According to r²SCAN, double perovskite Ba2MnMoO6 (#225) has a formation energy of -2.68 eV/atom. According to r2SCAN+rVV10, monoclinic CuGaTeS (#9) has a density of 5.45 g/cm³, an energy above competing phases of 37 meV/atom and a cohesive energy of 3.67 eV/atom.